a vacancy of O at the 180° domain wall on (010) in polar orthorhombic (Pca21) HfO2, with the tetragonal pattern kept and the polar layers in register, at -1% biaxial strain across the polar axis, charge +2, defect at (0.25, 0.25, 0.25) of the non-polar parent's cell, 4-fold O site, one defect per 53 Å² of wall | HSE06 on r²SCAN+rVV10 geometries (remark: not checked against measurements; the wall slides freely from some places; the wall is held partway through a step, so it depends on the defects' spacing; uncorrected for its images' field, which can attract the wall) | defect-to-DW binding energy (positive means attraction): 0.824 eV